Sr3In2N4 (Pnna) by HSE06 hybrid DFT -> theoretical direct gap E_g^dir 1.75 eV, theoretical E_g (with SOC) 1.75 eV, calculated density 5.54 g cm⁻³, signed distance to the hull of all other phases (positive above) 183 meV atom⁻¹
Bi3InTe6 (R3m) by HSE06+D3 -> theoretical direct gap E_g^dir 0.76 eV, calculated density 7.92 g cm⁻³, signed distance to the hull of all other phases (positive above) 7 meV atom⁻¹
AgHgSbSe2 (P21/m) by HSE06 hybrid DFT -> theoretical direct gap E_g^dir 0.74 eV
lanthanum magnesium borate (P21/c) by HSE06 hybrid DFT -> theoretical direct gap E_g^dir 7.81 eV, theoretical E_g (with SOC) 7.81 eV
CsUNbO6 (P21/c) by HSE06 hybrid DFT -> theoretical direct gap E_g^dir 4.27 eV
platinous oxide (P42/mmc) by HSE06 hybrid DFT -> theoretical direct gap E_g^dir 1.03 eV
diyttrium tritelluride (Fddd) by HSE06 hybrid DFT -> theoretical direct gap E_g^dir 1.17 eV, theoretical E_g (with SOC) 0.85 eV
Al2Ge2O7 (C2/c) by HSE06 hybrid DFT -> theoretical direct gap E_g^dir 5.62 eV, theoretical E_g (with SOC) 5.62 eV
Sr2P6O17 (P21) by HSE06 hybrid DFT -> theoretical direct gap E_g^dir 7.49 eV, theoretical E_g (with SOC) 7.49 eV
orthorhombic dicalcium silicide by HSE06 hybrid DFT -> theoretical direct gap E_g^dir 0.55 eV; vs experiment: band gap 0.9 eV (298 K)
MnTeO3 (Pnma) by r²SCAN+U -> theoretical direct gap E_g^dir 3.29 eV
BaZnS2 (Pnma) by HSEsol -> theoretical direct gap E_g^dir 2.76 eV, calculated density 4.59 g cm⁻³, signed distance to the hull of all other phases (positive above) 33 meV atom⁻¹